Simulation summary

- LuO2Rb(10-17) surface (space group #166): r2SCAN surface energy 0.7 J/m2
- O12SnV6 (space group #148): r2SCAN modulus of elasticity in shear 66 GPa, modulus of elasticity 179 GPa